Simulation summary

the reaction SiCl3F* → SiCl2F* + Cl* on Mo/Si-terminated tetragonal MoSi2(110) by harmonic transition-state theory on optB88-vdW//rev-vdW-DF2 (remark: the same calculation in rev-vdW-DF2 missed its lab check on barriers; the saddle has no imaginary mode on a rigid slab; the barrier may be too low, as DFT didn't follow the whole path) → base-10 logarithm of the forward reaction rate constant in s⁻¹ at 200 °C 8.0, base-10 logarithm of the forward reaction rate constant in s⁻¹ at 300 °C 8.8, base-10 logarithm of the forward reaction rate constant in s⁻¹ at 400 °C 9.3, log10(k_rev/s⁻¹) at 300 °C, per site at unit coverages 5.4, common logarithm of the reaction probability per molecule striking the surface from the gas at 300 °C 0.0
LuSi (Cmcm, #63), Si self-interstitial (Si(i)) by r²SCAN + transition-state theory with r²SCAN vibrations (remark: this method missed its lab check on diffusion in compounds) → base-10 logarithm of the c-axis defect diffusivity in cm²/s at 300 °C -10.5
bare (111)-oriented copper surface, Si atom (bonded to 3 O and C) of intact adsorbed Si(nPr)(OMe)3, 0.67 nm⁻² coverage by PBEsol ΔSCF on r²SCAN+rVV10 geometries (remark: its lab check passed, but had no case like this) → Si 2p3/2 BE (vs. EF, one-point calibration to experiment) 102.15 eV
reaction chd* → cyclo[CH2CHCHCHCHCH]* + H* on Al-terminated RuAl(100), chd: 1,3-cyclohexadiene by optB88-vdW//rev-vdW-DF2 (remark: not checked against measurements) → ΔE of reaction with adsorbates at infinite separation 0.06 eV
α-quartz SiO2, defect pair of Si-site B and Si-site Ga (B(Si)–Ga(Si)), charge -1, spin 1/2, about C1 symmetry, nucleus: O with 1 B at 1.44 Å and 1 Si at 1.60 Å, 2.31 Å from the atom with the most spin by r²SCAN on HSE06 geometries → ¹⁷O quadrupolar coupling constant CQ -5.57 MHz, N↑ − N↓ in the atom's Voronoi cell 0.083 electrons
adsorbed cyclic CH(SiCl2)CHCHCHCH on the Si-terminated RhSi(011) surface (MnP structure type, lattice parameters b < a < c) by r²SCAN+rVV10//rev-vdW-DF2 (remark: the same calculation in rev-vdW-DF2 missed its lab check) → E_f (vs. HCl(g), SiH4(g), CH4(g), H2(g)) 1.86 eV
the gas-phase dissociation IrClBr2 → IrBr2 + Cl by r²SCAN-D4//ωB97X-D3(BJ) (remark: not checked against measurements) → bond dissociation energy at 0 K 2.80 eV
monoclinic ZrO2 (P21/c, #14), defect pair of O-site F and a H interstitial (F(O)–H(i)), charge +1, spin 1/2, on the O site with 3 Zr at a mean 2.09 Å, about C1 symmetry, nucleus: Zr with 7 O at 2.08 to 2.25 Å, 3.25 Å from the atom with the most spin by PBEsol on HSE06 geometries (remark: hardly checked against measurements for such a metal; this charge is never the stable one; the orbital term is left out, and may be large; the isotropic part lacks core polarization) → ⁹¹Zr anisotropic hyperfine coupling constant b (A∥ = a + 2b) -5.16 MHz
α-Ga2O3 (R-3c), Ta on Ga's site, charge +2 by PBEsol (partly with r²SCAN force constants) + T-matrix (remark: not checked against measurements; the defect's scattering is probably a little low; a weak resonance can come from the cell's size) → frequency of resonant phonon scattering 2.7 THz
CH3CH(CH)O adsorbed on Si/Ti-terminated C54-TiSi2(131) (axes a < b < c) by rev-vdW-DF2 → net charge of the adsorbed species by Bader analysis -1.64 e, work function shift on adsorption at 1 adsorbate per 1.11 nm² -0.05 eV, highest-frequency harmonic mode of the adsorbate 3027 cm-1
interstitial O2 molecule in a-InGaO with In:Ga = 1:1, site: beside a void, form at q = 0: triplet O2, metal bonds: none on either O by HSE06 hybrid DFT (remark: a learned potential made the glass; not checked against measurements, and a related check on crystals missed; one site in one model) → (0/-2) CTL below the CBM 0.79 eV, (0/-1) CTL below the CBM 0.91 eV, (-1/-2) CTL below the CBM 0.66 eV
the reaction CH3CH2CH3* → CH3CH2CH2* + H* on Mo(321) by RPBE//rev-vdW-DF2 (remark: not checked against measurements) → ΔE of reaction with adsorbates at infinite separation -0.76 eV